When interstitial H (charge 0; as H on metal; nearest metals Zn at 1.8 Å, Zn at 2.0 Å, In at 2.3 Å, Ga at 2.7 Å and Ga at 3.1 Å) in amorphous InGaZnO4 cooled from the melt at 270 K/ps is calculated with HSE06 on r2SCAN geometries (remark: not checked against measurements; a learned potential made the glass; this form is never the stable one in HSE06), the standard deviation of the full EPR spectrum due to In, Ga and H hyperfine splittings is 21.5 mT, the rms width of the whole ESR spectrum from In, Ga and H hyperfine coupling with the dominant nucleus omitted is 15.7 mT and the spin PR (fraction of the ~170-atom supercell) is 0.036.